DFT results

BaCaAu (P21/c) by r2SCAN meta-GGA => N(EF) including spin-orbit coupling 0.76 per eV per atom
Ni5Sn (Cmmm) by r2SCAN meta-GGA => log-log slope of magnetic moment versus volume 2.11, bulk modulus (K) 189 GPa
InSe6Sn3 (P21/m) by r2SCAN+rVV10 => ΔEf -0.4 eV/atom
Cu2Nd2O5 (Pbam) by r2SCAN meta-GGA => Néel temperature TN with the 4f magnetic moments neglected 237 K, molecular-field ordering temperature without the contribution of the 4f moments 402 K, Curie–Weiss temperature excluding 4f moments -228 K, energy span of the magnon dispersion 368 meV, highest magnon speed 130 km/s, minimum spin-wave velocity 42 km/s
Mg6Ga5Al (Immm) by r2SCAN meta-GGA => Fermi-level density of states 0.31 per eV per atom
Al2Au6Pd (C2/m) by r2SCAN meta-GGA => magnitude of the Al quadrupole coupling constant 2.28 MHz, highest pure quadrupole resonance frequency of aluminum 0.627 MHz
BHHgS (R3m) by r2SCAN+rVV10 => number of 3p electrons per sulfur atom in filled states 4.1, occupied S 3p band center relative to the valence band maximum -6.40 eV
CaCeLi2Te4 (P2/m) by r2SCAN shifted to the HSE06 gap + SOC => static index of refraction (electronic only) 2.88, high-frequency dielectric constant 8.29, n at 589 nm 3.55, birefringence Δn at long wavelengths 0.194, birefringence Δn at 589 nm 0.386, direct-transition absorption onset at α = 1 × 10⁴ cm⁻¹ 1.45 eV
GeHK (P21/m) by r2SCAN+rVV10 => E_above_hull 0.0 meV/atom, cohesive energy (E_coh) 2.69 eV/atom, density 2.81 g/cm³
LiZnPO4·H2O (Pna21) by r2SCAN + SOC => valence-band spin splitting 5 meV, k-linear spin-splitting coefficient of the valence band 0.12 eV Å, CB spin splitting 0.00 meV
F5KS (Cc) by r2SCAN meta-GGA => E_above_hull 9 meV/atom, cohesive energy (E_coh) 3.29 eV/atom, density 2.56 g/cm³
CoHf3Te (P21/m) by r2SCAN meta-GGA => number of 5d electrons per hafnium atom in filled states 3.2, band center ε_5d − EF of occupied Hf states -2.16 eV, number of 3d electrons per cobalt atom in filled states 7.8, band center ε_3d − EF of occupied Co states -2.12 eV, number of 5s electrons per tellurium atom in filled states 1.6, band center ε_5s − EF of occupied Te states -13.12 eV